First-principles data

crystal  space group  system  functional  density of states within about 0.4 eV of the Fermi energy [states/eV per atom]
F6PdSn  P-31c, No. 163  indium on the palladium site, 1 in 6  r2SCAN+rVV10  0.512
Al4Co2Ni3Ti  P4mm, No. 99  germanium on the aluminum site (site 3 of 4), 1 in 16  DFT-PBEsol  0.668